First-principles data

The (1 0 0) surface of K1 Mn1 P1 (P4/nmm, no. 129) (5.7 Å thick film) was studied in DFT-PBE (remark: not the ground state), where its work function φ equals 2.84 eV.
Within DFT-PBE, the (1 1 0) surface of Cu1 P2 Sn1 (I-42d, no. 122) (3.9 Å thick film) is found to have a work function φ of 5.21 eV.
A 2D slab of F2 I2 K1 Y1 (R3m, no. 160) (2-layer) was studied in PBE+D3(BJ) (remark: doubtful), where its work function φ equals 6.40 eV.
Within PW91, the (001) surface of MnP-type MoAs (Pnma) (9.6 Å film) is found to have a work function φ of 4.63 eV.
A 2D slab of Nb1 Se2 Ta1 Te2 was studied in DFT-HSE06 (remark: doubtful: this k-mesh is coarse for a metal), where its work function φ equals 5.18 eV.
The (010) surface of TiVO4 (Pmn21) (7.4 Å film) was studied in DFT-r2SCAN, where its work function φ equals 5.02 eV.
The (0 1 0) surface of N6 Ti5 Zr1 (C2/m, no. 12) (4.6 Å thick film) was studied in r2SCAN+rVV10, where its work function φ equals 3.35 eV.
The (0 0 1) surface of orthorhombic rhodium monogermanide (6.5 Å thick film) was studied in PW91, where its work function φ equals 4.49 eV.
Within DFT-PBE, the (1 0 0) surface of Hf1 N4 Nb3 (Imm2, no. 44) (7.5 Å thick film) is found to have a work function φ of 3.94 eV.
A 2D slab of Mo1 Re1 S4 (Pm, no. 6) (3-layer) was studied in DFT (LDA), where its work function φ equals 4.68 eV.
Within WC, a thin film exposing the (110) face of Hg2 K1 (around 9 angstroms thick, outermost mercury swapped out for zinc) (remark: doubtful) is found to have a work function φ of 2.84 eV.
Within r2SCAN+D4, the (0 0 1) surface of fcc indium metal (9.2 Å thick film) is found to have a work function φ of 4.11 eV. Experiment gives In (I4/mmm) a work function of 4.1 eV (approximate).
The (001) surface of NiSi (Pmmn) (14.0 Å film) was studied in DFT-r2SCAN, where its work function φ equals 4.60 eV. Experiment gives NiSi (Pnma) a work function of 4.82 eV.
Within DFT-PBE, the (1 0 0) surface of Al4 Ni3 Pt1 (Cmmm, no. 65) (14.6 Å thick film) is found to have a work function φ of 4.06 eV.
Within TPSS, the (1 0 0) surface of Al2 Ru1 (I4/mmm, no. 139) (7.9 Å thick film) is found to have a work function φ of 4.26 eV.
The (10-10) surface of delafossite CuRhO2 (R-3m) (4.5 Å film) was studied in DFT-PBE, where its work function φ equals 5.57 eV.